DFT results

formula, symmetry, case, theory, remark, smallest-magnitude principal value of the ¹⁷O hyperfine tensor [MHz], ¹⁷O A-tensor eigenvalue of intermediate magnitude [MHz], largest-magnitude principal value of the ¹⁷O hyperfine tensor [MHz], core-polarization contribution to the ¹⁷O isotropic hyperfine coupling constant [MHz]
α-Al₂O₃, -, "N at the O position neighboring Ge at the Al position (N_{O}–Ge_{Al}), charge -1, spin 1/2, about C1 symmetry, nucleus: O with 3 Al at 1.82 to 1.98 Å and 1 Ge at 1.98 Å, 1.98 Å from the atom with the most spin, mean of 2 alike", HSE, this charge is never the stable one, -116, -116, -166, 11.5
baddeleyite (ZrO₂), -, "Si at the Zr position neighboring Nb at the Zr position (Si_{Zr}–Nb_{Zr}), charge -1, spin 1, about C1 symmetry, nucleus: O with 3 Zr at 2.13 to 2.25 Å and 1 Nb at 2.21 Å, 2.21 Å from the atom with the most spin", HSE, -, -1.06, 1.60, 4.70, 0.82
monoclinic HfO2, P21/c, "In on Hf's site next to interstitial Cu, charge -1, spin 1/2, about C1 symmetry, nucleus: O with 4 Hf at 2.12 to 2.30 Å, 2.89 Å from the atom with the most spin", HSE, this charge is never the stable one, -7.74, -7.92, -30.3, 5.56